DFT results

PET-OMat-S (machine-learned potential) predicts that trigonal MgCd2SeTe2 (P3m1) (-1.6% uniaxial deformation along [1-100]) has a volume of 33 Å³ per atom.